First-principles data

Formula	Symmetry	Case	Theory	Remark	Result	expt.
AgAlMn<sub>2</sub>	P4/mmm	spins alternating (100) planes	DFT (PBEsol)	-	density of states within about 0.4 eV of the Fermi level 0.787 states/eV per atom; largest spin moment on one atom 2.848 μB; energy relative to the ferromagnetic start 30.57 meV per Mn atom	-
cubic CoSe<sub>2</sub>	-	-1% uniaxial strain along [111]	DFT (r2SCAN)	-	density of states within about 0.4 eV of the Fermi level 0.708 states/eV per atom	-
CuRh2N2Cl2	R3m	+0.75% biaxial strain in the (11-20) plane	DFT (PBEsol)	-	density of states within about 0.4 eV of the Fermi level 0.442 states/eV per atom; energy relative to the unstrained cell 0.927 meV/atom; mean in-plane stress, positive in tension 1.479 GPa	-
MoSTe	P3m1	+1% biaxial strain in the (0001) plane, other dimensions held	PBE+D3(BJ)	-	density of states within about 0.4 eV of the Fermi level 0.110 states/eV per atom; energy relative to the unstrained cell 2.443 meV/atom; mean in-plane stress, positive in tension 2.080 GPa	-
CsO<sub>6</sub>Te<sub>2</sub>	Fd-3m	-	DFT (r2SCAN)	-	density of states within about 0.4 eV of the Fermi level 0.059 states/eV per atom	-
ordered Hf<sub>0.5</sub>Zr<sub>0.5</sub>MoN<sub>2</sub>	C2	-	revPBE	-	density of states within about 0.4 eV of the Fermi level 0.366 states/eV per atom	-
AgCu2Sn	P3m1	-	PW91	-	density of states within about 0.4 eV of the Fermi level 0.250 states/eV per atom	-
HfMo₂ReS₈	P3m1, no. 156	-4.5% uniaxial strain along [0001]	PBE+D3(BJ)	-	density of states within about 0.4 eV of the Fermi level 0.276 states/eV per atom; spin polarisation near the Fermi level 10.36 %; largest spin moment on one atom 0.307 μB; energy relative to the unstrained cell 10.65 meV/atom; uniaxial stress, positive in tension -4.294 GPa	-
Cd<sub>5</sub>HgTe<sub>6</sub>	P-3m1	-	DFT (PBEsol)	doubtful	density of states within about 0.4 eV of the Fermi level 0.372 states/eV per atom	-
Fe	Im-3m	spins alternating (001) planes	rSCAN	-	density of states within about 0.4 eV of the Fermi level 1.736 states/eV per atom; largest spin moment on one atom 1.962 μB	Fe (Im-3m): ordered moment = 2.18 μB (for Fe, spin moment, 3d plus 4s, neutron diffraction)
Si3Sb4	Fd-3m	-	LAK	doubtful	density of states within about 0.4 eV of the Fermi level 0.538 states/eV per atom	-
Ruddlesden–Popper O<sub>7</sub>Sr<sub>3</sub>V<sub>2</sub>	-	-	DFT (PBE)	doubtful	density of states within about 0.4 eV of the Fermi level 0.333 states/eV per atom; spin polarisation near the Fermi level 40.83 %	-